Crystal & Symmetry & Theory & Remark & ΔE_f [eV per atom] \\
\hline
Mg2IrZnO6 & R3, No. 146 & MS1 & doubtful: it includes the strain energy of another functional's geometry & -1.61 \\
Sn2PbCdSe4 & Cmmm, No. 65 & r²SCAN & - & -0.53 \\
AlAsSe & P2_1/m, No. 11 & TM & doubtful: it includes the strain energy of another functional's geometry & -0.50 \\
La3Rh4Ge4 & Immm, No. 71 & LAK & doubtful: it includes the strain energy of another functional's geometry & -0.96 \\
NiAg4Al5 & P3m1, No. 156 & mBEEF & doubtful: it includes the strain energy of another functional's geometry & -0.15 \\
PbNb6Se16 & Amm2, No. 38 & GGA-PBEsol & - & -0.45 \\
CuIrI6 & C2/m, No. 12 & r2SCAN+D3(BJ) & doubtful: it includes the strain energy of another functional's geometry & -0.36 \\
Cu2ZnGeS2Te2 & C2, No. 5 & HSE & - & -0.41 \\